DFT results

We ran HSE06 ΔSCF on r²SCAN+rVV10 geometries on an O atom (bonded to P, and to Si of the surface) of intact adsorbed BuPO3H2 on F/a-SiO2 at 4.1 F atoms nm⁻² (adsorbed at an areal density of 0.69/nm²) (remark: its lab check passed, but had no case like this; one small patch, and a learned potential made the glass; the surface is metastable, as it has a lower form) and found that its BE(O 1s) relative to E_vac of the surface prior to adsorption (single-line experimental calibration) is 539.36 eV and its ΔBE(O 1s) vs. the substrate peak is 0.56 eV.